| compound | system | method | remark | zinc-67 quadrupolar coupling magnitude C_Q averaged across 4 sites where the atom is zinc [MHz] | minimum magnitude of the ⁶⁷Zn quadrupolar coupling constant C_Q over 4 sites where that atom is Zn [MHz] | largest absolute ⁶⁷Zn NQCC (C_Q) of 4 sites with Zn in that position [MHz] | 1σ spread in the magnitude of C_Q(⁶⁷Zn) across 4 Zn sites [MHz] | arithmetic mean of the unsigned ⁷¹Ga quadrupole couplings C_Q (eQV_zz/h) at 18 such gallium sites [MHz] | ⁷¹Ga nuclear quadrupole coupling constant C_Q (smallest absolute value, 18 sites with Ga in that position) [MHz] |
|---|---|---|---|---|---|---|---|---|---|
| amorphous In-Ga-Zn oxide (In:Ga:Zn = 2:3:1) | metal atom (of those within 4 Å) whose 1s level changes most at an O vacancy (charge +2) | LAK on r2SCAN geometries | such values missed their lab check; a learned potential made the glass; some sites include a lasting rearrangement of the glass | 23.1 | 17.6 | 27.1 | 4.2 | 24.3 | 6.2 |